Computed values

Al5La3Ni (P31m), Ge(Al) center (9-fold site), on 1 of 15 sublattice sites by DFT-PBEsol → density of states within about 0.4 eV of the Fermi level 0.667 states/eV per atom